First-principles data

formula  space group  system  theory  result
PtAg2  P2/m  (100) surface, 13.9 Å film  DFT-r2SCAN  work function 4.76 eV
Mg4ZnIn5  P-1, #2  -  r2SCAN+D3(BJ)-ATM  enthalpy of formation -0.08 eV per atom
Pb7Se6Te  P-1  neutral Pb vacancy (site 4 of 4), 28-atom cell, from the pure elements  DFT-PBEsol  formation energy E_f 2.07 eV
Ta5Mo  C2/m  (100) surface, 9.8 Å film  DFT-HSE06  work function 3.75 eV